When diffusion of the O self-interstitial along the (01-12) twin boundary in corundum Al2O3 (charge 0) is calculated with hybrid DFT (HSE06) (remark: the same calculation in r2SCAN missed its lab check), the migration barrier along [2-1-10] is 2.00 eV, the migration barrier along [01-1-1] is 0.92 eV, the minimum migration barrier over directions, relative to the bulk value is -0.57 eV and the migration barrier in the easiest direction minus the bulk's, plus the segregation energy is -1.38 eV.
We ran optB88-vdW//rev-vdW-DF2 on the reaction ZrHCpCl2* → ZrCpCl2* + H* on Al-terminated D023-ZrAl3(110) (remark: this method puts whole depositions too far uphill) and found that its reaction energy E_rxn, non-interacting separate adsorbates is 0.21 eV.
When H3PO4-facilitated splitting of the Si(OH)3-OB(OH)2 cluster (borosilicate glass model) at its Si-O linkage by a water molecule in aqueous medium (3 further explicit waters, etchant at 1 mol/L, associative path) is calculated with LC-ωPBE-D3(BJ)/SMD//B3LYP-D4 (remark: this method missed its lab check), the G_rel of the product complex (25 °C, reference: infinitely separated reactants) is 19.8 kJ/mol.
When the gas-phase oxidative addition of HBr to Co(CO)2(NO) to form CoHBr(CO)2(NO) is calculated with PBE0-D3(BJ)//ωB97X-D3(BJ) (remark: the same calculation in ωB97M-V missed its lab check on activation energies; spin-contaminated), the enthalpy barrier at 298 K with respect to the free reactants on the singlet potential energy surface is -18.2 kJ/mol.
We ran PBEsol ΔSCF on HSE06 geometries on a Si atom (bonded to 4 O at 1.60 to 1.80 Å; 3.3 Å from the defect's centre; 1.6 Å into the amorphous SiO2 from the interface) at an O vacancy with added H (charge +3; 0.3 Å into the amorphous InGaZnO4 from the interface) in a stack of amorphous InGaZnO4 capped with amorphous SiO2 (model no. 2) (remark: atoms' shifts narrowly missed their lab check; one small model of the interface; includes a wider rearrangement of the stack; atoms move off their sites; the passivant doesn't stay bonded at the defect; the frozen core made Si's shifts 12% too large in test molecules) and found that its defect-induced shift in the Si 2p binding energy of the same atom is 1.43 eV, its Si 2p initial-state shift referenced to the same atom without the defect is 1.32 eV and its Si 2p chemical shift due to final-state effects, relative to the same atom in the defect-free system is 0.11 eV.
When an O atom (bonded to 4 Zn; 3.04 Å from the defect) at an O vacancy (charge 0; the missing O was bonded to 4 Zn; nearest metals Zn at 1.6 Å, Zn at 1.8 Å, Zn at 1.8 Å, Zn at 2.2 Å and Zn at 2.7 Å) in amorphous ternary oxide containing indium and zinc in a mole ratio of 1 to 5 is calculated with LAK on r2SCAN geometries (remark: such values missed their lab check; a learned potential made the glass; it may ionize in a larger cell), the nuclear quadrupole coupling constant C_Q of ¹⁷O is -3.39 MHz.
We ran r2SCAN+rVV10 on polar orthorhombic (Pca21) HfO2 with Mg on 6.25% of the cation sites and compensating vacancies on 3.12% of the O sites ((001) film at -2% biaxial strain, one quasi-random Hf30Mg2O62 cell, single domain, axis 1 the long one and 3 along the polarization as counted from fluorite) (remark: not checked against measurements) and found that its elastic constant C11 is 406 GPa, its elastic constant C22 is 411 GPa, its elastic constant C33 is 435 GPa, its elastic constant C23 is 156 GPa, its elastic constant C13 is 126 GPa and its elastic constant C12 is 195 GPa.
We ran r2SCAN+rVV10 on Hf0.5Zr0.5O2:La,F (P21/c monoclinic) with 12.5% cation-site La and 6.25% anion-site F (stress-free, one quasi-random Hf14Zr14La4O60F4 cell) (remark: not checked against measurements) and found that its bulk modulus (Voigt–Reuss–Hill average) is 190 GPa and its shear modulus G (VRH) is 80 GPa.
When an O vacancy near the interface of amorphous Al2O3 on amorphous InGaZn4O7 (0.7 Å into the amorphous Al2O3 from interface 1, total charge +2, reaction: H in the O vacancy + H on a nearby anion → the vacancy + H2) is calculated with HISS (remark: one path at one site in one model; the H2 is bound to the site; the top is that of the reactants' approach, before the bond breaks; the reactants have a lower arrangement; not checked against measurements), the Ea (forward) is 0.02 eV.
We ran harmonic transition-state theory on optB88-vdW//rev-vdW-DF2 on the reaction Ru(C6H6)(tmm)* → Ru(cyclo[CCHCHCHCHCH])(tmm)* + H* on Ru(0001) (tmm: trimethylenemethane) (remark: the same calculation in rev-vdW-DF2 missed its lab check on barriers; an adsorbate's ring lies on the surface, and has nearly left its metal) and found that its log10 of the backward rate constant in site⁻¹ s⁻¹ at 300 °C and unit coverages is -18.8.
When an O atom (bonded to 2 In and 1 Zn; 3.59 Å from the defect) at an O vacancy with one H 2.5 Å away (charge -1; as H on metal; the missing O was bonded to 2 In and 2 Zn; the metals nearest to the vacant site are In at 1.7 Å, Zn at 1.8 Å, In at 2.1 Å, Zn at 2.3 Å and Ga at 3.4 Å) in amorphous InGaZnO4 of low density (5.24 g/cm³) is calculated with DFT (r2SCAN) (remark: not checked against measurements; a learned potential made the glass; it may ionize in a larger cell; metals trap two of the electrons, and in HSE06 such forms are almost never as stable as charge +1; without the cell's charged background, about 0.2 eV higher per unit of positive charge; with the core hole its sign may differ), the O 1s binding energy shift in the initial-state approximation, relative to the O mean in the pristine film is -1.09 eV and the initial-state oxygen 1s core-electron binding energy minus that of the same atom without the defect is -0.35 eV.
When a Ga atom (bonded to 4 O; 3.69 Å from the defect) at interstitial H (charge -1; as a hydroxyl; nearest metals Ga at 2.5 Å, Ga at 2.5 Å, Ga at 2.8 Å, Ga at 2.9 Å and Ga at 3.1 Å) in glassy Ga2O3 is calculated with HSE06 on r2SCAN geometries (remark: such values missed their lab check; a learned potential made the glass; metals trap two of the electrons; the sign means little, as η is near 1), the C_Q(⁷¹Ga) is 7.5 MHz.
We ran DFT (r2SCAN) on an As vacancy near the interface of In0.5Ga0.5As strained in-plane to the InP(001) lattice (3.7 Å into the In0.5Ga0.5As from interface 1, at a site bonded to 2 Ga + 2 In) (remark: one site in one model; shallow levels aren't counted) and found that its stable charge state across the In0.5Ga0.5As band gap is 1 e.
We ran r2SCAN+rVV10 on one Xe atom in amorphous SiBCN with 8 at.% H (Si28B24N54C8H10 model) (at one cell's lowest site, centred 3 Å from the nearest atom of the undisturbed glass, closest contact Xe to H 3.03 Å, at rest) (remark: the glass is a bond-switching model) and found that its highest harmonic normal-mode frequency of the gas species with the glass network fixed is 90 cm⁻¹, its 2nd highest harmonic frequency of the guest (host atoms fixed) is 60 cm⁻¹ and its guest harm. vib. freq. (3rd highest, glass fixed) is 40 cm⁻¹.
When ferroelectric orthorhombic (Pca2_1) Hf0.5Zr0.5O2(001) sandwiched between RuAl(110) electrodes under short-circuit conditions (8 cation planes thick, ordered alloy, CsCl-type RuAl strained to fit the film, abrupt single-domain model, polarization counted from cubic fluorite, with 1/2 F added for each outermost cation at its top interface, polarized away from the top interface) is calculated with HSE06 band edges on the r2SCAN+rVV10 line-up (remark: this method missed its lab check), the Φn (P pointing away from the interface) is 1.95 eV, the Φn (P pointing toward the interface) is 2.14 eV, the Φp (P pointing away from the interface) is 3.82 eV and the hole Schottky barrier height with polarization pointing toward the interface is 3.63 eV.
When 2 added Cl at a regular Si-Si bond near the nitridated SiO2/Si(001) interface (1.2 Å into the Si from interface 1) is calculated with hybrid DFT (HSE06) (remark: one site in one model), the M_tot (spin) for charge state -1 is 1 μB and the highest Hirshfeld atomic spin density, on Si, q = -1 is 0.15 μB.